Simulation summary

Compound, Space group, Theory, Result
Y₃Si₃O₁₀F, "P2₁/c, #14", r2SCAN meta-GGA, distance between the nearest silicon and oxygen atoms 1.61 angstrom; distance between the nearest yttrium and oxygen atoms 2.22 angstrom; distance between the nearest yttrium and fluorine atoms 2.24 angstrom
Zn3Fe4Mo6O24, P-1, r2SCAN+U, distance between the nearest molybdenum and oxygen atoms 1.74 angstrom; distance between the nearest zinc and oxygen atoms 1.95 angstrom; distance between the nearest iron and oxygen atoms 1.99 angstrom
C14H12O8S, P-1, r2SCAN+rVV10, distance between the nearest carbon and hydrogen atoms 1.08 angstrom; distance between the nearest carbon and oxygen atoms 1.21 angstrom; nearest-neighbour C–C distance 1.39 angstrom; distance between the nearest oxygen and sulfur atoms 1.45 angstrom
SrMnSi4O10, P4/ncc, r2SCAN+U, distance between the nearest silicon and oxygen atoms 1.59 angstrom; distance between the nearest manganese and oxygen atoms 2.06 angstrom; distance between the nearest strontium and oxygen atoms 2.51 angstrom
ScPd₂Zn₃, "P6/mmm, #191", r2SCAN meta-GGA, nearest-neighbour Zn–Zn distance 2.54 angstrom; distance between the nearest palladium and zinc atoms 2.61 angstrom; distance between the nearest scandium and palladium atoms 2.93 angstrom
KZn₄AsP₂, "R3̄m, #166", r2SCAN meta-GGA, distance between the nearest zinc and phosphorus atoms 2.35 angstrom; distance between the nearest zinc and arsenic atoms 2.58 angstrom; distance between the nearest potassium and phosphorus atoms 3.31 angstrom
LaCo₂Si, "P6₃/mmc, #194", r2SCAN meta-GGA, distance between the nearest cobalt and silicon atoms 2.36 angstrom; distance between the nearest lanthanum and cobalt atoms 2.79 angstrom
Ag3FeF7, Cm, r2SCAN+U, distance between the nearest iron and fluorine atoms 1.91 angstrom; distance between the nearest silver and fluorine atoms 2.11 angstrom
SrMg2Zn2Ga2, R-3m, r2SCAN meta-GGA, distance between the nearest zinc and gallium atoms 2.54 angstrom; distance between the nearest magnesium and zinc atoms 2.84 angstrom; distance between the nearest strontium and gallium atoms 3.41 angstrom
CdTiO₃, "Pmc2₁, #26", r2SCAN meta-GGA, distance between the nearest titanium and oxygen atoms 1.89 angstrom; distance between the nearest cadmium and oxygen atoms 2.23 angstrom
Sc(Se2O6)(SeO3), Cc, r2SCAN meta-GGA, distance between the nearest selenium and oxygen atoms 1.60 angstrom; distance between the nearest scandium and oxygen atoms 2.05 angstrom
Pd₁₀Au₁₁Sn₃, "P4mm, #99", r2SCAN meta-GGA, distance between the nearest palladium and tin atoms 2.76 angstrom; distance between the nearest palladium and gold atoms 2.81 angstrom; nearest-neighbour Pd–Pd distance 2.81 angstrom; nearest-neighbour Au–Au distance 2.86 angstrom
FrCu(SO4)2, P-1, r2SCAN meta-GGA, distance between the nearest sulfur and oxygen atoms 1.45 angstrom; distance between the nearest copper and oxygen atoms 1.84 angstrom; distance between the nearest francium and oxygen atoms 3.21 angstrom
RbLiThSe₃, "Cmcm, #63", r2SCAN+rVV10, distance between the nearest lithium and selenium atoms 2.53 angstrom; distance between the nearest thorium and selenium atoms 2.91 angstrom; distance between the nearest rubidium and selenium atoms 3.46 angstrom
SrPbS2, P4/mmm, r2SCAN+rVV10, distance between the nearest lead and sulfur atoms 2.99 angstrom; distance between the nearest strontium and sulfur atoms 2.99 angstrom
C₁₈H₁₈N₄O₁₀S₂, "P1̄, #2", r2SCAN+rVV10, distance between the nearest hydrogen and nitrogen atoms 1.02 angstrom; distance between the nearest carbon and hydrogen atoms 1.08 angstrom; distance between the nearest oxygen and nitrogen atoms 1.23 angstrom; nearest-neighbour C–C distance 1.38 angstrom; distance between the nearest oxygen and sulfur atoms 1.46 angstrom